DFT results

Within PBEsol on HSE06 geometries, interstitial H (charge +1; 2.2 Å into the amorphous Al2O3 from the interface; nearest its centre are H at 0.0 Å, O at 1.0 Å and O at 1.6 Å) in a stack of amorphous ZrO2 on amorphous Al2O3 (remark: atoms' shifts narrowly missed their lab check; one small model of the interface; includes a wider rearrangement of the stack) is found to have a defect-induced Al 2p core-level binding-energy shift without final-state effects, for an individual atom 3.4 Å from the defect centre of 0.22 eV, a defect-induced O 1s core-level binding-energy shift without final-state effects, for an individual atom 3.4 Å from the defect centre of 0.12 eV and a defect-induced O 1s core-level binding-energy shift without final-state effects, for an individual atom 3.5 Å from the defect centre of 0.38 eV.